Computed values

DFT (PBE) predicts that SnTi2Sr2BaO9 in No. 156 (remark: doubtful: the cell and its end members may not have kept one structure) has an enthalpy of mixing ΔH_mix from the P-3m1 end members BaSr2Ti3O9 and BaSr2Sn3O9 of -1.863 meV per atom.